First-principles data

monoclinic Sr2Ru2Ge2N (C2/m, monoclinic) | DFT (r2SCAN) | states at the Fermi level per eV per atom of its element (Sr 4d) 0.28 | states at the Fermi level per eV per atom of its element (Ru 4d) 0.63 | states at the Fermi level per eV per atom of its element (Ge 4s) 0.020 | states at the Fermi level per eV per atom of its element (Ge 4p) 0.26 | states at the Fermi level per eV per atom of its element (N 2p) 0.24